RPBE + a Boltzmann size-effect model predicts that bcc niobium (orientation-averaged, single crystal, diffuse surface scattering (p = 0)) (remark: not checked against measurements; the phonons aren't converged) has a square-wire resistivity at 295 K (5 nm wide) of 25.5 μΩ cm, a square-wire resistivity at 295 K (10 nm wide) of 21.4 μΩ cm, a square-wire resistivity at 295 K (20 nm wide) of 19.4 μΩ cm and a square-wire resistivity at 295 K (50 nm wide) of 18.3 μΩ cm.
r²SCAN + a Boltzmann size-effect model predicts that tetragonal Au2 Si2 Y1 (#139) (monocrystalline with (101) top facet, current flow in the plane of that facet and normal to [010], zero surface specularity) (remark: not checked against measurements; its bulk resistivity comes from a calculation that missed its lab check) has a square-wire resistivity at 295 K (5 nm wide) of 46.5 μΩ cm, a square-wire resistivity at 295 K (10 nm wide) of 32.1 μΩ cm and a square-wire resistivity at 295 K (20 nm wide) of 24.8 μΩ cm.
r²SCAN + a Boltzmann size-effect model gives ScGe2 (Cmcm) ((001) top surface, current along [100], single crystal with fully diffuse surfaces) (remark: not checked against measurements; its bulk resistivity comes from a calculation that missed its lab check) a square-wire resistivity at 295 K (5 nm wide) of 48.6 μΩ cm, a square-wire resistivity at 295 K (10 nm wide) of 33.4 μΩ cm and a square-wire resistivity at 295 K (20 nm wide) of 25.8 μΩ cm.
r²SCAN + a Boltzmann size-effect model predicts that Heusler LuCu2In (#225) (monocrystalline with (111) top facet, current flow in the plane of that facet and normal to [10-1], zero surface specularity) (remark: not checked against measurements; its bulk resistivity comes from a calculation that missed its lab check) has a square-wire resistivity at 295 K (5 nm wide) of 41.7 μΩ cm, a square-wire resistivity at 295 K (10 nm wide) of 27.8 μΩ cm and a square-wire resistivity at 295 K (20 nm wide) of 20.6 μΩ cm.
RPBE + a Boltzmann size-effect model predicts that tetragonal Be2 Nb3 (#127) (orientation-averaged, single crystal, diffuse surface scattering (p = 0)) (remark: not checked against measurements; its bulk resistivity comes from a calculation that missed its lab check) has a square-wire resistivity at 295 K (5 nm wide) of 61.6 μΩ cm, a square-wire resistivity at 295 K (10 nm wide) of 51.7 μΩ cm, a square-wire resistivity at 295 K (20 nm wide) of 47.0 μΩ cm and a square-wire resistivity at 295 K (50 nm wide) of 44.3 μΩ cm.
r²SCAN + a Boltzmann size-effect model predicts that C49 titanium disilicide ((011)-oriented single crystal, current direction [100], completely diffuse boundary scattering at the surfaces) (remark: not checked against measurements; its bulk resistivity comes from a calculation that missed its lab check) has a square-wire resistivity at 295 K (5 nm wide) of 42.0 μΩ cm, a square-wire resistivity at 295 K (10 nm wide) of 28.1 μΩ cm and a square-wire resistivity at 295 K (20 nm wide) of 20.9 μΩ cm.
r²SCAN + a Boltzmann size-effect model predicts that TiAl3-type TaPd3 (monocrystalline with (101) top facet, current flow in the plane of that facet and normal to [010], zero surface specularity) (remark: not checked against measurements; its bulk resistivity comes from a calculation that missed its lab check) has a square-wire resistivity at 295 K (5 nm wide) of 48.8 μΩ cm, a square-wire resistivity at 295 K (10 nm wide) of 30.0 μΩ cm and a square-wire resistivity at 295 K (20 nm wide) of 20.4 μΩ cm.
r²SCAN + a Boltzmann size-effect model gives FeB-type titanium monosilicide (#62) ((010)-oriented single crystal, current direction [001], completely diffuse boundary scattering at the surfaces) (remark: not checked against measurements; its bulk resistivity comes from a calculation that missed its lab check) a square-wire resistivity at 295 K (5 nm wide) of 78.2 μΩ cm, a square-wire resistivity at 295 K (10 nm wide) of 49.2 μΩ cm and a square-wire resistivity at 295 K (20 nm wide) of 34.3 μΩ cm.
r²SCAN + a Boltzmann size-effect model predicts that Pt2Mo-type VNi2 ((110)-oriented single crystal, current direction [1-10], completely diffuse boundary scattering at the surfaces) (remark: not checked against measurements; its bulk resistivity comes from a calculation that missed its lab check) has a square-wire resistivity at 295 K (5 nm wide) of 23.2 μΩ cm, a square-wire resistivity at 295 K (10 nm wide) of 17.6 μΩ cm and a square-wire resistivity at 295 K (20 nm wide) of 14.8 μΩ cm.
r²SCAN + a Boltzmann size-effect model gives Cu (Fm-3m) ((110) top surface, current in that plane and perpendicular to [1-10], single crystal with fully diffuse surfaces) (remark: not checked against measurements) a square-wire resistivity at 295 K (5 nm wide) of 16.2 μΩ cm, a square-wire resistivity at 295 K (10 nm wide) of 8.94 μΩ cm and a square-wire resistivity at 295 K (20 nm wide) of 5.25 μΩ cm.
r²SCAN + a Boltzmann size-effect model predicts that orthorhombic Pd1 Y1 (#63) (monocrystalline with (110) top facet, current flow in the plane of that facet and normal to [001], zero surface specularity) (remark: not checked against measurements; its bulk resistivity comes from a calculation that missed its lab check) has a square-wire resistivity at 295 K (5 nm wide) of 82.0 μΩ cm, a square-wire resistivity at 295 K (10 nm wide) of 52.8 μΩ cm and a square-wire resistivity at 295 K (20 nm wide) of 38.3 μΩ cm.
r²SCAN + a Boltzmann size-effect model predicts that fcc gold (monocrystalline with (001) top facet, current flow in the plane of that facet and normal to [110], zero surface specularity) (remark: not checked against measurements) has a square-wire resistivity at 295 K (5 nm wide) of 14.9 μΩ cm, a square-wire resistivity at 295 K (10 nm wide) of 9.33 μΩ cm and a square-wire resistivity at 295 K (20 nm wide) of 6.29 μΩ cm.
r²SCAN + a Boltzmann size-effect model gives orthorhombic Al6 Re1 (#63) (orientation-averaged, single crystal, diffuse surface scattering (p = 0)) (remark: not checked against measurements; its bulk resistivity comes from a calculation that missed its lab check) a square-wire resistivity at 295 K (5 nm wide) of 124 μΩ cm, a square-wire resistivity at 295 K (10 nm wide) of 89.0 μΩ cm, a square-wire resistivity at 295 K (20 nm wide) of 71.5 μΩ cm and a square-wire resistivity at 295 K (50 nm wide) of 61.5 μΩ cm.
r²SCAN + a Boltzmann size-effect model predicts that stage-1 LiC6 (monocrystalline with (0001) top facet, current flow in the plane of that facet and normal to [11-20], zero surface specularity) (remark: not checked against measurements; its bulk resistivity comes from a calculation that missed its lab check) has a square-wire resistivity at 295 K (5 nm wide) of 15.6 μΩ cm, a square-wire resistivity at 295 K (10 nm wide) of 9.09 μΩ cm and a square-wire resistivity at 295 K (20 nm wide) of 5.74 μΩ cm.
r²SCAN + a Boltzmann size-effect model gives CaCu2Si2 (I4/mmm) (averaged over orientations, single crystal with fully diffuse surfaces) (remark: not checked against measurements; its bulk resistivity comes from a calculation that missed its lab check) a square-wire resistivity at 295 K (5 nm wide) of 33.0 μΩ cm, a square-wire resistivity at 295 K (10 nm wide) of 20.8 μΩ cm, a square-wire resistivity at 295 K (20 nm wide) of 14.5 μΩ cm and a square-wire resistivity at 295 K (50 nm wide) of 10.8 μΩ cm.
PBEsol + a Boltzmann size-effect model predicts that cubic Au1 Ga1 Li2 (#216) (orientation-averaged, single crystal, diffuse surface scattering (p = 0)) (remark: not checked against measurements; its bulk resistivity comes from a calculation that missed its lab check) has a square-wire resistivity at 295 K (5 nm wide) of 25.2 μΩ cm, a square-wire resistivity at 295 K (10 nm wide) of 16.5 μΩ cm, a square-wire resistivity at 295 K (20 nm wide) of 12.2 μΩ cm and a square-wire resistivity at 295 K (50 nm wide) of 9.67 μΩ cm.
r²SCAN + a Boltzmann size-effect model gives orthorhombic scandium monogermanide (#63) (monocrystalline with (111) top facet, current flow in the plane of that facet and normal to [1-10], zero surface specularity) (remark: not checked against measurements; its bulk resistivity comes from a calculation that missed its lab check) a square-wire resistivity at 295 K (5 nm wide) of 88.9 μΩ cm, a square-wire resistivity at 295 K (10 nm wide) of 61.8 μΩ cm and a square-wire resistivity at 295 K (20 nm wide) of 48.0 μΩ cm.
r²SCAN + a Boltzmann size-effect model gives L21 Ni2HfAl (monocrystalline with (001) top facet, current flow in the plane of that facet and normal to [110], zero surface specularity) (remark: not checked against measurements; its bulk resistivity comes from a calculation that missed its lab check) a square-wire resistivity at 295 K (5 nm wide) of 59.2 μΩ cm, a square-wire resistivity at 295 K (10 nm wide) of 48.2 μΩ cm and a square-wire resistivity at 295 K (20 nm wide) of 43.1 μΩ cm.
r²SCAN + a Boltzmann size-effect model predicts that tetragonal Ag1 P1 Pd5 (#123) (monocrystalline with (100) top facet, current flow in the plane of that facet and normal to [010], zero surface specularity) (remark: not checked against measurements; its bulk resistivity comes from a calculation that missed its lab check) has a square-wire resistivity at 295 K (5 nm wide) of 37.3 μΩ cm, a square-wire resistivity at 295 K (10 nm wide) of 24.2 μΩ cm and a square-wire resistivity at 295 K (20 nm wide) of 17.3 μΩ cm.
r²SCAN+SOC + a Boltzmann size-effect model predicts that titanium tin carbide MAX phase (#194) (orientation-averaged, single crystal, diffuse surface scattering (p = 0)) (remark: not checked against measurements; its bulk resistivity comes from a calculation that missed its lab check) has a square-wire resistivity at 295 K (5 nm wide) of 51.7 μΩ cm, a square-wire resistivity at 295 K (10 nm wide) of 33.9 μΩ cm, a square-wire resistivity at 295 K (20 nm wide) of 25.0 μΩ cm and a square-wire resistivity at 295 K (50 nm wide) of 20.0 μΩ cm.
r²SCAN + a Boltzmann size-effect model predicts that Heusler ScNi2Ga ((110)-oriented single crystal, current direction [1-10], completely diffuse boundary scattering at the surfaces) (remark: not checked against measurements; its bulk resistivity comes from a calculation that missed its lab check) has a square-wire resistivity at 295 K (5 nm wide) of 41.8 μΩ cm, a square-wire resistivity at 295 K (10 nm wide) of 31.2 μΩ cm and a square-wire resistivity at 295 K (20 nm wide) of 26.1 μΩ cm.
r²SCAN + a Boltzmann size-effect model predicts that Al2CuMg (Cmcm) ((010) top surface, current in that plane and perpendicular to [100], single crystal with fully diffuse surfaces) (remark: not checked against measurements; its bulk resistivity comes from a calculation that missed its lab check) has a square-wire resistivity at 295 K (5 nm wide) of 20.1 μΩ cm, a square-wire resistivity at 295 K (10 nm wide) of 12.9 μΩ cm and a square-wire resistivity at 295 K (20 nm wide) of 9.10 μΩ cm.
RPBE + a Boltzmann size-effect model gives tetragonal Be1 Pd2 (#139) (orientation-averaged, single crystal, diffuse surface scattering (p = 0)) (remark: not checked against measurements; its bulk resistivity comes from a calculation that missed its lab check) a square-wire resistivity at 295 K (5 nm wide) of 22.4 μΩ cm, a square-wire resistivity at 295 K (10 nm wide) of 13.3 μΩ cm, a square-wire resistivity at 295 K (20 nm wide) of 8.63 μΩ cm and a square-wire resistivity at 295 K (50 nm wide) of 5.75 μΩ cm.
r²SCAN + a Boltzmann size-effect model gives D022 TaNi3 ((111)-oriented single crystal, current direction [1-10], completely diffuse boundary scattering at the surfaces) (remark: not checked against measurements; its bulk resistivity comes from a calculation that missed its lab check) a square-wire resistivity at 295 K (5 nm wide) of 38.6 μΩ cm, a square-wire resistivity at 295 K (10 nm wide) of 23.5 μΩ cm and a square-wire resistivity at 295 K (20 nm wide) of 15.9 μΩ cm.
r²SCAN + a Boltzmann size-effect model predicts that fluorite-type platinum dialuminide ((111)-oriented single crystal, current direction [10-1], completely diffuse boundary scattering at the surfaces) (remark: not checked against measurements; its bulk resistivity comes from a calculation that missed its lab check) has a square-wire resistivity at 295 K (5 nm wide) of 24.0 μΩ cm, a square-wire resistivity at 295 K (10 nm wide) of 15.2 μΩ cm and a square-wire resistivity at 295 K (20 nm wide) of 10.8 μΩ cm.
r²SCAN + a Boltzmann size-effect model predicts that D019 MoRh3 (P63/mmc) ((0001) top surface, current in that plane and perpendicular to [11-20], single crystal with fully diffuse surfaces) (remark: not checked against measurements; its bulk resistivity comes from a calculation that missed its lab check) has a square-wire resistivity at 295 K (5 nm wide) of 38.1 μΩ cm, a square-wire resistivity at 295 K (10 nm wide) of 29.3 μΩ cm and a square-wire resistivity at 295 K (20 nm wide) of 24.5 μΩ cm.
RPBE + a Boltzmann size-effect model predicts that LiRhAl2 (Fm-3m) (averaged over orientations, single crystal with fully diffuse surfaces) (remark: not checked against measurements; its bulk resistivity comes from a calculation that missed its lab check) has a square-wire resistivity at 295 K (5 nm wide) of 25.9 μΩ cm, a square-wire resistivity at 295 K (10 nm wide) of 17.5 μΩ cm, a square-wire resistivity at 295 K (20 nm wide) of 13.2 μΩ cm and a square-wire resistivity at 295 K (50 nm wide) of 10.7 μΩ cm.
r²SCAN + a Boltzmann size-effect model predicts that D8m pentatungsten trisilicide ((101)-oriented single crystal, current direction [11-1], completely diffuse boundary scattering at the surfaces) (remark: not checked against measurements; its bulk resistivity comes from a calculation that missed its lab check) has a square-wire resistivity at 295 K (5 nm wide) of 72.5 μΩ cm, a square-wire resistivity at 295 K (10 nm wide) of 58.7 μΩ cm and a square-wire resistivity at 295 K (20 nm wide) of 52.0 μΩ cm.
r²SCAN + a Boltzmann size-effect model predicts that tetragonal Al4 Ca1 (#139) (monocrystalline with (111) top facet, current flow in the plane of that facet and normal to [1-10], zero surface specularity) (remark: not checked against measurements; its bulk resistivity comes from a calculation that missed its lab check) has a square-wire resistivity at 295 K (5 nm wide) of 139 μΩ cm, a square-wire resistivity at 295 K (10 nm wide) of 91.8 μΩ cm and a square-wire resistivity at 295 K (20 nm wide) of 68.0 μΩ cm.
RPBE + a Boltzmann size-effect model gives damiaoite (PtIn2) (orientation-averaged, single crystal, diffuse surface scattering (p = 0)) (remark: not checked against measurements; its bulk resistivity comes from a calculation that missed its lab check) a square-wire resistivity at 295 K (5 nm wide) of 26.2 μΩ cm, a square-wire resistivity at 295 K (10 nm wide) of 16.5 μΩ cm, a square-wire resistivity at 295 K (20 nm wide) of 11.6 μΩ cm and a square-wire resistivity at 295 K (50 nm wide) of 8.71 μΩ cm.
PBEsol + a Boltzmann size-effect model gives cubic Ag2 Al1 Li1 (#225) (orientation-averaged, single crystal, diffuse surface scattering (p = 0)) (remark: not checked against measurements; its bulk resistivity comes from a calculation that missed its lab check) a square-wire resistivity at 295 K (5 nm wide) of 21.3 μΩ cm, a square-wire resistivity at 295 K (10 nm wide) of 13.0 μΩ cm, a square-wire resistivity at 295 K (20 nm wide) of 8.70 μΩ cm and a square-wire resistivity at 295 K (50 nm wide) of 6.14 μΩ cm.
r²SCAN + a Boltzmann size-effect model predicts that tetragonal diplatinum silicide ((101)-oriented single crystal, current direction [010], completely diffuse boundary scattering at the surfaces) (remark: not checked against measurements; its bulk resistivity comes from a calculation that missed its lab check) has a square-wire resistivity at 295 K (5 nm wide) of 43.7 μΩ cm, a square-wire resistivity at 295 K (10 nm wide) of 24.2 μΩ cm and a square-wire resistivity at 295 K (20 nm wide) of 14.3 μΩ cm.